Calculated properties

[r²SCAN+rVV10] amorphous SiCN:H with a hydrogen content of 39 at.% (simulation cell Si36N22C28H54), reaction Si-H + H2 → Si-H + H2 of one molecule with one Si-H bond, at one 1.48 Å bond picked for a low transition state, with the attacked Si bonded to 1 H and 3 C, and the leaving H to 1 Si, with the molecule beside it, before it reacts (remark: the glass is a bond-switching model): net charge on the attacked Si by Bader partitioning = 2.70 e, q_Bader(leaving H) = -0.69 e, Bader effective charge of the attacking H atom from the molecule = -0.03 e, Bader charge q(H) of the transferred atom = 0.02 e
[r²SCAN+rVV10] amorphous Si2N2O network, reaction Si-O + NH3 → Si-NH2 + H-O of one molecule with one Si-O bond, at one 1.61 Å bond picked as typical, with the attacked Si bonded to 3 O and 1 N, and the leaving O to 2 Si at an angle of 122° to the bond, before the molecule comes (remark: a learned potential made the glass): net charge on the attacked Si by Bader partitioning = 3.23 e, q_Bader(leaving O) = -1.64 e
[r²SCAN+rVV10] amorphous SiCN:H with a hydrogen content of 21 at.% (simulation cell Si46N32C26H28), reaction Si-C + NH3 → Si-NH2 + H-C of one molecule with one Si-C bond, at one 1.92 Å bond picked for a low transition state, with the attacked Si bonded to 1 H, 1 N and 2 C, and the leaving C to 1 H and 3 Si at angles of 97°, 112° and 133° to the bond, in the product (remark: the glass is a bond-switching model): net charge on the attacked Si by Bader partitioning = 2.93 e, q_Bader(leaving C) = -1.48 e, Bader charge of the nitrogen from the molecule = -1.64 e, Bader charge q(H) of the transferred atom = 0.08 e
[r²SCAN+rVV10] organosilicate glass (SiCOH) with one methyl group to each Si (modelled as Si22C22O33H66), reaction Si-CH3 + H2 → Si-H + CH4 of one molecule with one Si-CH3 bond, at one 1.84 Å bond picked as typical, with the attacked Si bonded to 3 O and 1 C, and the leaving C to 3 H and 1 Si at angles of 110°, 111° and 113° to the bond, in the product (remark: the glass is a bond-switching model): net charge on the attacked Si by Bader partitioning = 3.13 e, Bader effective charge of the attacking H atom from the molecule = -0.68 e
[r²SCAN+rVV10] amorphous Si4O5N2 network, reaction Si-N + NH3 → Si-NH2 + H-N of one molecule with one Si-N bond, at one 1.84 Å bond picked for a low transition state and for a low product, with the attacked Si bonded to 3 O and 1 N, and the leaving N to 3 Si at angles of 110° and 142° to the bond, in the product (remark: a learned potential made the glass; the molecule falls apart with no barrier): net charge on the attacked Si by Bader partitioning = 3.23 e, q_Bader(leaving N) = -2.08 e, Bader charge of the nitrogen from the molecule = -1.66 e, Bader charge q(H) of the transferred atom = 0.51 e
[r²SCAN+rVV10] Si27C18O45H54 model of organosilicate glass (SiCOH) with a methyl-to-silicon ratio of 2:3, reaction Si-O + H2 → Si-H + H-O of one molecule with one Si-O bond, at one 1.64 Å bond picked for a low transition state, with the attacked Si bonded to 3 O and 1 C, and the leaving O to 2 Si at an angle of 127° to the bond, before the molecule comes (remark: the glass is a bond-switching model): net charge on the attacked Si by Bader partitioning = 3.14 e, q_Bader(leaving O) = -1.64 e
[r²SCAN+rVV10] amorphous SiO2, reaction Si-O + HF → Si-F + H-O of one molecule with one Si-O bond, at one 1.63 Å bond picked as typical, with the attacked Si bonded to 4 O, and the leaving O to 2 Si at an angle of 126° to the bond, with the molecule beside it, before it reacts (remark: a learned potential made the glass): net charge on the attacked Si by Bader partitioning = 3.26 e, q_Bader(leaving O) = -1.63 e, Bader charge of the fluorine from the molecule = -0.78 e, Bader charge q(H) of the transferred atom = 0.74 e
[r²SCAN+rVV10] silicon-rich hydrogenated amorphous silicon nitride (SiN:H) with 13% H (modelled as Si52N56H16), reaction Si-Si + HF → Si-F + H-Si of one molecule with one Si-Si bond, at one 2.41 Å bond picked as typical, with the attacked Si bonded to 1 H, 2 N and 1 Si, and the leaving Si to 3 N and 1 Si at angles of 107°, 110° and 111° to the bond, in the product (remark: the glass is a bond-switching model): net charge on the attacked Si by Bader partitioning = 3.05 e, q_Bader(leaving Si) = 2.98 e, Bader charge of the fluorine from the molecule = -0.87 e, Bader charge q(H) of the transferred atom = -0.68 e
[r²SCAN+rVV10] hydrogenated amorphous silicon, with 10% H (modelled as H12Si108), reaction Si-Si + H2 → Si-H + H-Si of one molecule with one Si-Si bond, at one 2.33 Å bond picked as typical, with the attacked Si bonded to 4 Si, and the leaving Si to 4 Si at angles of 89°, 111° and 134° to the bond, in the product (remark: a learned potential made the glass): net charge on the attacked Si by Bader partitioning = 0.73 e, q_Bader(leaving Si) = 0.59 e, Bader effective charge of the attacking H atom from the molecule = -0.64 e, Bader charge q(H) of the transferred atom = -0.68 e
[r²SCAN+rVV10] OH-containing amorphous SiO2 (OH/Si molar ratio 1/6, cell composition Si36O75H6), reaction Si-OH + HCl → Si-Cl + H2O of one molecule with one Si-OH bond, at one 1.62 Å bond picked as typical, with the attacked Si bonded to 4 O, and the leaving O to 1 H and 1 Si at an angle of 115° to the bond, with the molecule beside it, before it reacts (remark: the glass is a bond-switching model): net charge on the attacked Si by Bader partitioning = 3.27 e, q_Bader(leaving O) = -1.46 e, Bader charge of the chlorine from the molecule = -0.42 e, Bader charge q(H) of the transferred atom = 0.40 e
[r²SCAN+rVV10] hydrogenated amorphous silicon carbide (SiC:H) with 42% H (modelled as Si40C44H60), reaction Si-Si + H2O → Si-OH + H-Si of one molecule with one Si-Si bond, at one 2.4 Å bond picked as typical, with the attacked Si bonded to 1 H, 1 C and 2 Si, and the leaving Si to 3 C and 1 Si at angles of 89°, 111° and 119° to the bond, in the product (remark: the glass is a bond-switching model): net charge on the attacked Si by Bader partitioning = 1.93 e, q_Bader(leaving Si) = 2.74 e, Bader charge of the oxygen from the molecule = -1.45 e, Bader charge q(H) of the transferred atom = -0.70 e
[r²SCAN+rVV10] OSG (SiCOH) with one methyl group per three Si atoms (modeled as Si30C10O55H30), reaction Si-CH3 + HCl → Si-Cl + CH4 of one molecule with one Si-CH3 bond, at the transition state for a single 1.84 Å bond selected for its low TS energy, attacked Si coordinated by 3 O and 1 C, leaving C by 3 H and 1 Si at 110°, 111° and 112° to that bond (remark: the glass is a bond-switching model): net charge on the attacked Si by Bader partitioning = 3.17 e, q_Bader(leaving C) = -0.56 e, Bader charge of the chlorine from the molecule = -0.69 e, Bader charge q(H) of the transferred atom = 0.16 e
[r²SCAN+rVV10] amorphous ZrSiO4 network, reaction Si-O + H2O → Si-OH + H-O of one molecule with one Si-O bond, at one 1.67 Å bond picked as typical, with the attacked Si bonded to 4 O, and the leaving O to 1 Si and 2 Zr at angles of 126° and 129° to the bond, before the molecule comes (remark: a learned potential made the glass): net charge on the attacked Si by Bader partitioning = 3.23 e, q_Bader(leaving O) = -1.52 e
[r²SCAN+rVV10] Si32P4O74 supercell representing PSG with Si/P = 8, reaction Si-O + H2 → Si-H + H-O of one molecule with one Si-O bond, initial state with the molecule next to one 1.63 Å bond chosen for a low-lying TS, where the attacked Si has 4 O neighbors and the leaving O has 2 Si, at 132° to that bond (remark: the glass is a bond-switching model): net charge on the attacked Si by Bader partitioning = 3.26 e, q_Bader(leaving O) = -1.62 e, Bader effective charge of the attacking H atom from the molecule = 0.02 e, Bader charge q(H) of the transferred atom = -0.01 e
[r²SCAN+rVV10] amorphous SiN:H containing 20 at.% hydrogen (modeled as Si44N62H26), reaction Si-N + HF → Si-F + H-N of one molecule with one Si-N bond, in the product state for one representative 1.76 Å Si–N bond, attacked Si initially coordinated by 4 N, leaving N by 3 Si at 120° and 122° to that bond (remark: the glass is a bond-switching model; other bonds change too; the attacked bond doesn't fully break): net charge on the attacked Si by Bader partitioning = 3.06 e, q_Bader(leaving N) = -2.00 e, Bader charge of the fluorine from the molecule = -0.88 e, Bader charge q(H) of the transferred atom = 0.47 e
[r²SCAN+rVV10] organosilicate glass (SiCOH) with CH2 as a quarter of its bridges (modelled as Si32C16O48H32), reaction Si-C + H2O → Si-OH + H-C of one molecule with one Si-C bond, at one 1.87 Å bond picked for a low product, with the attacked Si bonded to 2 O and 2 C, and the leaving C to 2 H and 2 Si at angles of 107°, 111° and 116° to the bond, at the transition state (remark: the glass is a bond-switching model): net charge on the attacked Si by Bader partitioning = 3.07 e, q_Bader(leaving C) = -1.27 e, Bader charge of the oxygen from the molecule = -1.34 e, Bader charge q(H) of the transferred atom = 0.42 e
[r²SCAN+rVV10] amorphous SiOCN with 11% H (modelled as Si40O40N18C10H14), reaction Si-C + H2 → Si-H + H-C of one molecule with one Si-C bond, at one 1.83 Å bond picked as typical, with the attacked Si bonded to 1 O, 1 N and 2 C, and the leaving C to 4 Si at angles of 105°, 107° and 117° to the bond, at the transition state (remark: the glass is a bond-switching model; other bonds change too): net charge on the attacked Si by Bader partitioning = 2.95 e, q_Bader(leaving C) = -2.37 e, Bader effective charge of the attacking H atom from the molecule = -0.59 e, Bader charge q(H) of the transferred atom = 0.09 e
[r²SCAN+rVV10] borophosphosilicate glass (BPSG) with 3 B and 2 P atoms per 14 Si atoms (Si28B6P4O75 cell), reaction Si-O + H2O → Si-OH + H-O of one molecule with one Si-O bond, at one 1.65 Å bond picked for a low product, with the attacked Si bonded to 4 O, and the leaving O to 1 P and 1 Si at an angle of 137° to the bond, before the molecule comes (remark: the glass is a bond-switching model): net charge on the attacked Si by Bader partitioning = 3.27 e, q_Bader(leaving O) = -1.59 e
[r²SCAN+rVV10] Si28B24N54C8H10 model of amorphous SiBCN with 8 at.% hydrogen, reaction Si-C + H2 → Si-H + H-C of one molecule with one Si-C bond, at one 1.82 Å bond picked for a low transition state, with the attacked Si bonded to 3 N and 1 C, and the leaving C to 1 B and 2 Si at angles of 106° and 133° to the bond, before the molecule comes (remark: the glass is a bond-switching model): net charge on the attacked Si by Bader partitioning = 3.04 e, q_Bader(leaving C) = -2.58 e
[r²SCAN+rVV10] FSG (SiOF) with 7 at.% F (modeled as Si36F8O68), reaction Si-F + NH3 → Si-NH2 + HF of one molecule with one Si-F bond, at one 1.58 Å bond picked for a low product, with the attacked Si bonded to 1 F and 3 O, and the leaving F to 1 Si, in the product (remark: the glass is a bond-switching model): net charge on the attacked Si by Bader partitioning = 3.23 e, Bader charge of the nitrogen from the molecule = -1.66 e